Ca2Pd6GeB (R-3m)
functional: r2SCAN meta-GGA
ρλ product along the least favorable axis: 24.9 ×10⁻¹⁶ Ω m²

Mo$_{6}$Fe$_{3}$PtN$_{2}$ (P2$_{1}$, no. 4)
functional: r2SCAN meta-GGA
ρλ product along the least favorable axis: 42.2 ×10⁻¹⁶ Ω m²
degree of spin polarization of the current: 20 %